Computed values

| formula | space group | functional | result |
|---|---|---|---|
| Sn2OF2 | No. 12 | GW (G0W0@r2SCAN) | calculated band gap 4.0 eV |
| Ga4V2Er | No. 139 | r²SCAN | states at the Fermi level 0.48 per eV per atom |